{"formula": "tetragonal Ge2N4Si", "sg": "I-42d, tetragonal", "xc": "AM05", "remark": "doubtful: it includes the strain energy of another functional's geometry", "excess enthalpy over a mechanical mixture of I-43d Si3N4 and I-43d Ge3N4 [meV/atom]": -4.837}